Ti2CN (Pmmn), neutral C-on-N antisite, 32-atom cell, from the pure elements | DFT (PBEsol) | defect formation energy: 2.09 eV
WSeTe, neutral selenium antisite on the tellurium site in a sheet, 36 atoms per supercell, pure elements as reference | r2SCAN meta-GGA (remark: doubtful: it includes the strain energy of another functional's geometry) | defect formation energy: -0.88 eV